Simulation summary

formula & symmetry & theory & lowest q = 0 optical phonon frequency ν_opt (minus sign if imaginary) [cm-1] \\
\hline
ScZnGaGe & Pmmm & DFT-PBEsol & 108.4 \\
CoPdNi4 & F-43m & MACE-MPA-0 (machine-learned potential) & 27.78 \\